Simulation summary

1. freestanding (101)-oriented HfO2 thin film 8 cation layers thick, cut from the ferroelectric orthorhombic Pca2_1 phase, polar axis c, with 2 × (OH⁻ added on the positive face and H⁺ added on the negative face) per 36 Å² cell: PBEsol on r²SCAN+rVV10 geometries (remark: not checked against measurements) energy of the crystal that it was cut from relative to the bulk monoclinic (P21/c) phase 60.0 meV per cation
2. an O vacancy near the interface of orthorhombic Hf0.5Zr0.5O2(100) on amorphous SiO2, 5.7 Å into the orthorhombic Hf0.5Zr0.5O2 from interface 2, at a site bonded to 2 Hf + 1 Zr: HSE06 (remark: one site in one model) net spin moment (charge state -2) 0.00 μB, shortest distance across the vacancy, Hf-Zr (charge state -2) 3.14 Å
3. bare Mo(110) following fluorine adsorption, 4.8 × 10¹⁴ cm⁻² F added, removal of one surface atom as MoF4(g), 0.84 nm² cell: RPBE//r²SCAN+rVV10 (remark: not checked against measurements; an upper bound) removal energy (at the easiest site found, with any ligands taken from the surface) 5.33 eV
4. the gas-phase dissociative ionization e⁻ + SF4Br → SF4 + Br⁺ + 2 e⁻: ωB97M-V//ωB97X-D3(BJ) (remark: not checked against measurements; a species has a lower, rearranged form; the neutral has a lower form) thermochemical threshold energy at 0 K 10.83 eV
5. hydrogen-passivated silicon (110) surface outside the reaction site, reaction Al(CH3)3(g) → Al(CH3)2* + CH3* (dissociative adsorption) at two bonded surface atoms (bare Si and bare Si), 1.25 nm² cell: HSE06-D3(BJ)//r²SCAN+rVV10 (remark: not checked against measurements) adsorption energy before reaction (negative if bound) -0.90 eV, reaction energy (from the separated reactants to the product) -2.81 eV
6. isolated Ag adatom on the bare AlN(10-10) surface: r²SCAN+rVV10 distance to the nearest N atom (at the easiest hop's saddle) 2.60 Å, height above the clean surface's outermost atom (at the easiest hop's saddle) 1.65 Å, Bader charge (at the easiest hop's saddle) -0.07 e, magnitude of its Hirshfeld spin moment (at the easiest hop's saddle) 0.45 μB
7. amorphous Ga2O3, O atom (bonded to 4 Ga; 2.77 Å from the defect) at interstitial H (charge -1; as H on metal; nearest metals Ga at 1.6 Å, Ga at 2.8 Å, Ga at 2.9 Å, Ga at 3.0 Å and Ga at 3.2 Å): LAK on r²SCAN geometries (remark: such values missed their lab check; a learned potential made the glass; usually not the lowest form at this charge) quadrupole coupling C_Q of ¹⁷O 3.02 MHz
8. amorphous SiO2 with 4.1 OH per 100 Å² of surface, reaction O-H* + RuO4 → O-RuO3(OH)* at a full inhibitor layer of benzotriazole (bound by benzotriazole + OH* → C6H4N3* + H2O; 2.1 per nm²), 1.45 nm² cell, gas at 10 Pa: transition-state theory on optB88-vdW//r²SCAN+rVV10 (remark: not checked against measurements; one patch of a glass that a learned potential made; the product can fall back, so it assumes a further step that takes 1 s; the slab has a lower form; with estimated vibrations) log10 of the net rate per site in s⁻¹, ignoring competing reactions (150 °C) -20.1, log10 of the net rate per site in s⁻¹, ignoring competing reactions (250 °C) -18.6, log10 of the net rate per site in s⁻¹, ignoring competing reactions (350 °C) -17.5
9. gaseous cymene, 10 Pa in 100 Pa of N2, cymene: p-cymene: unimolecular rate theory on ωB97M(2)//PBE0-D3(BJ) (remark: the same calculation in ωB97M-V missed its lab check on main-group rates; faster routes may be missing) log10 of an upper bound on the total one-step unimolecular decomposition rate in s⁻¹ (100 °C) -26.9, log10 of an upper bound on the total one-step unimolecular decomposition rate in s⁻¹ (200 °C) -17.2, log10 of an upper bound on the total one-step unimolecular decomposition rate in s⁻¹ (300 °C) -10.8, log10 of an upper bound on the total one-step unimolecular decomposition rate in s⁻¹ (400 °C) -6.4, temperature at which an upper bound on the total one-step unimolecular decomposition rate reaches 0.01 s⁻¹ 540 °C
10. HF-treated amorphous InGaZnO4 (bare before treatment, 7.7 HF/nm² adsorbed), 1.16 nm² cell: r²SCAN+rVV10 (remark: a rebuilt layer, which a real surface needn't reach; one patch of a glass that a learned potential made) mean Bader charge (added H bonded to 1 O) 0.62 e, mean H-O bond length (added H bonded to 1 O) 0.977 Å
11. AbA-BcB-CbC-AcA-stacked 4-layer WS2, sites lettered from the bottom, anions in capitals: rev-vdW-DF2 (remark: not checked against measurements) valence band maximum relative to the vacuum above -5.337 eV, conduction band minimum relative to the vacuum above -4.218 eV
12. decomposition of adsorbed SiH2(CH3)2 to adsorbed SiH2CH3 and adsorbed CH3 on the Co(0001) surface: r²SCAN+rVV10//rev-vdW-DF2 (remark: not checked against measurements) reaction energy (each species adsorbed separately) -1.52 eV